Computed values

We ran LAK ΔSCF on r2SCAN geometries on a Ga atom (with a share of the trapped electrons; neighbours O at 1.96, 2.01 and 2.03 Å; nearest metal Ga at 3.11 Å; 1.55 Å from the defect) at an O vacancy (charge 0; the missing O was bonded to 1 In and 3 Ga; nearest metals Ga at 1.5 Å, Ga at 2.0 Å, Ga at 2.4 Å, In at 2.5 Å and Ga at 3.2 Å) in amorphous In-Ga-Zn oxide (In:Ga:Zn = 1:4:1) (remark: not checked against measurements; a learned potential made the glass) and found that its Ga 2p BE shift vs. mean Ga BE of the defect-free film is -0.73 eV.
We ran LAK ΔSCF on r2SCAN geometries on a Ga atom (with a share of the trapped electrons; neighbours O at 1.83, 2.02 and 2.05 Å; nearest metal Zn at 2.37 Å; 1.56 Å from the defect) at an O vacancy holding one H (charge -1; as H on metal; the missing O was bonded to 2 Ga and 1 Zn; nearest metals Ga at 1.6 Å, Zn at 1.7 Å, Ga at 1.9 Å, Ga at 2.9 Å and Zn at 3.4 Å) in amorphous In-Ga-Zn oxide (In:Ga:Zn = 1:3:2) (remark: not checked against measurements; a learned potential made the glass; it may ionize in a larger cell; metals trap two of the electrons, and in HSE06 such forms are almost never as stable as charge +1; without the cell's charged background, about 0.2 eV higher per unit of positive charge) and found that its Ga 2p BE shift vs. mean Ga BE of the defect-free film is -0.93 eV.
When a Ga atom (neighbours O at 1.86, 1.86, 1.88 and 2.04 Å; H at 1.77 Å; nearest metal Ga at 2.79 Å; 1.77 Å from the defect) at an O vacancy holding two H (charge +2; as one H on metal and a hydroxyl; the missing O was bonded to 2 Ga and 1 Zn; nearest metals Ga at 1.7 Å, Ga at 1.9 Å, Zn at 2.3 Å, Zn at 2.7 Å and Ga at 3.4 Å) in amorphous Ga-Zn-O with Ga:Zn = 1:1 is calculated with r2SCAN ΔSCF (remark: not checked against measurements; a learned potential made the glass; without the cell's charged background, about 0.2 eV higher per unit of positive charge), the Ga 2p BE shift vs. mean Ga BE of the defect-free film is 0.39 eV.
We ran r2SCAN ΔSCF on HSE06 geometries on a Ga atom (bonded to 2 N at 1.89 to 1.95 Å and 2 O at 1.98 to 2.00 Å; bonded to the added O; 0.8 Å into the GaN from the interface at the Ga face (0001) of GaN) at an N vacancy with added O (charge +1; 1.3 Å into the GaN from the interface at the Ga face (0001) of GaN) in a stack of polar-oriented GaN with SiO2 overlayers (remark: atoms' shifts narrowly missed their lab check; one small model of the interface) and found that its Ga 2p core-level shift relative to the same atom in the defect-free structure is 0.92 eV.
We ran r2SCAN ΔSCF on a Ga atom (neighbours O at 1.82, 1.83, 1.85 and 1.87 Å; nearest metal Ga at 3.03 Å) in amorphous In-Ga-O with In:Ga = 1:5 (quenched structure 4, no defects) (remark: not checked against measurements; a learned potential made the glass) and found that its Ga 2p BE shift vs. mean Ga BE of the defect-free film is -0.01 eV.
When a Ga atom (with a share of the trapped electrons; neighbours O at 1.87, 1.88 and 1.95 Å; nearest metal In at 2.68 Å; 1.64 Å from the defect) at an O vacancy (charge 0; the missing O was bonded to 1 In and 2 Ga; nearest metals Ga at 1.6 Å, In at 1.7 Å, Ga at 2.2 Å, Zn at 2.9 Å and In at 3.1 Å) in amorphous In-Ga-Zn oxide (In:Ga:Zn = 2:3:1) is calculated with r2SCAN ΔSCF (remark: not checked against measurements; a learned potential made the glass), the Ga 2p BE shift vs. mean Ga BE of the defect-free film is -0.39 eV.
When a Ga atom (neighbours O at 1.82, 1.83, 1.84 and 1.90 Å; nearest metal In at 3.28 Å) in amorphous In-Ga-Zn oxide (In:Ga:Zn = 10:1:1) (defect-free, quenched sample 5) is calculated with HSE06 ΔSCF on r2SCAN geometries (remark: not checked against measurements; a learned potential made the glass), the Ga 2p BE shift vs. mean Ga BE of the defect-free film is -0.34 eV.
We ran LAK ΔSCF on r2SCAN geometries on a Ga atom (with a share of the trapped electrons; neighbours O at 1.87, 1.89 and 1.99 Å; nearest metal Zn at 2.40 Å; 1.77 Å from the defect) at an O vacancy with one H 3.8 Å away (charge -1; as H on metal; the missing O was bonded to 2 Ga and 1 Zn; the metals nearest to the vacant site are Zn at 1.7 Å, Ga at 1.8 Å, Zn at 2.1 Å, Zn at 2.4 Å and Zn at 2.8 Å) in amorphous Ga-Zn-O with Ga:Zn = 1:2 (remark: not checked against measurements; a learned potential made the glass; metals trap two of the electrons, and in HSE06 such forms are almost never as stable as charge +1; without the cell's charged background, about 0.2 eV higher per unit of positive charge) and found that its Ga 2p BE shift vs. mean Ga BE of the defect-free film is -0.44 eV.
When a Ga atom (bonded to 1 O at 1.83 Å and 2 As at 2.45 to 2.47 Å; 3.2 Å from the defect's centre; 0.6 Å into the In0.5Ga0.5As from the interface) at an O vacancy (charge +2; 0.8 Å into the amorphous Al2O3 from the interface) in a stack of Al2O3 on the cation-terminated In0.5Ga0.5As(001) surface is calculated with HSE06 ΔSCF (remark: atoms' shifts narrowly missed their lab check; one small model of the interface; the alloy is an ordered stand-in; atoms move off their sites), the Ga 2p binding energy shift referenced to the average in the interior of defect-free In0.5Ga0.5As is 1.22 eV.
When a Ga atom (with a share of the trapped electrons; neighbours O at 1.87, 1.89 and 1.94 Å; nearest metal Ga at 2.40 Å; 1.61 Å from the defect) at an O vacancy (charge 0; the missing O was bonded to 2 Ga and 1 Zn; nearest metals Ga at 1.6 Å, Ga at 1.7 Å, Zn at 2.6 Å, Ga at 3.0 Å and Ga at 3.3 Å) in amorphous Ga-Zn-O with Ga:Zn = 5:1 is calculated with LAK ΔSCF on r2SCAN geometries (remark: not checked against measurements; a learned potential made the glass), the Ga 2p BE shift vs. mean Ga BE of the defect-free film is -0.26 eV.
When a calcium–vacancy defect pair (Ca_Ga–V_O) in monoclinic Ga2O3 (charge +1, on the Ga site with 4 O at 1.84 to 1.87 Å, the O site with 3 Ga at 1.84 to 1.94 Å and the Ga site with 6 O at 1.94 to 2.07 Å, atom: Ga with 5 O at 1.83 to 2.31 Å, part of the defect) is calculated with PBEsol ΔSCF on r2SCAN geometries (remark: such values missed their lab check, which had only other elements), the Ga 2p BE shift referenced to the mean over Ga sites in the pristine host is 0.91 eV.
We ran r2SCAN ΔSCF on HSE06 geometries on a Ga atom (bonded to 4 O at 1.81 to 1.91 Å; 3.0 Å from the defect's centre; 2.1 Å into the amorphous In3GaZn2O8 from the interface) at an O vacancy (charge +2; 0.6 Å into the amorphous In3GaZn2O8 from the interface) in a stack of amorphous Al2O3 on amorphous In3GaZn2O8 (remark: atoms' shifts narrowly missed their lab check; one small model of the interface; includes a wider rearrangement of the stack; atoms move off their sites) and found that its Ga 2p core-level shift relative to the same atom in the defect-free structure is 0.10 eV.
When a Ga atom (neighbours O at 1.88, 1.93, 1.96 and 2.00 Å; H at 1.72 and 1.91 Å; nearest metal Zn at 2.97 Å; 1.7 Å from the defect) at an O vacancy holding two H (charge 0; as two H on metals; the missing O was bonded to 2 Ga and 1 Zn; nearest metals Ga at 1.7 Å, Zn at 1.8 Å, Ga at 2.1 Å, Ga at 3.0 Å and Ga at 3.3 Å) in amorphous Ga-Zn-O with Ga:Zn = 2:1 is calculated with r2SCAN ΔSCF (remark: not checked against measurements; a learned potential made the glass), the Ga 2p BE shift vs. mean Ga BE of the defect-free film is -0.26 eV.
When the rhodium interstitial in wurtzite GaN (space group P63mc, hexagonal) (charge -1, atom: Ga with 4 N at 1.93 to 2.01 Å and 1 Rh at 2.49 Å, 2.5 Å from the defect) is calculated with r2SCAN ΔSCF (remark: such values missed their lab check, which had only other elements), the Ga 2p core-electron binding energy shift (ΔCEBE) relative to the pristine lattice is -0.84 eV, the initial-state contribution to the Ga 2p core-level shift relative to the perfect crystal is -0.70 eV and the screening contribution to the Ga 2p binding-energy shift with respect to the pristine crystal is -0.14 eV.
When a Ga atom (neighbours O at 1.90, 1.93, 1.94 and 2.06 Å; H at 1.57 Å; nearest metal Ga at 3.04 Å; 1.57 Å from the defect) at an O vacancy holding one H (charge -1; as H on metal; the missing O was bonded to 1 In and 2 Ga; nearest metals In at 1.5 Å, Ga at 2.1 Å, Ga at 2.1 Å, In at 3.2 Å and Ga at 3.4 Å) in amorphous In-Ga-O with In:Ga = 2:1 is calculated with HSE06 ΔSCF on r2SCAN geometries (remark: not checked against measurements; a learned potential made the glass; the structure isn't a minimum in HSE06; it may ionize in a larger cell; metals trap two of the electrons, and in HSE06 such forms are almost never as stable as charge +1; without the cell's charged background, about 0.2 eV higher per unit of positive charge), the Ga 2p BE shift vs. mean Ga BE of the defect-free film is -0.46 eV.